Computed values

Ta2Nb2TiMoN6 (P-6) by SevenNet-0 (machine-learned potential) => lowest optical phonon frequency at Γ (imaginary shown as negative) 72.40 cm⁻¹
Pt₂TaS₆ (C2/m, no. 12) by r2SCAN+rVV10 => calculated bandgap energy 0.0 eV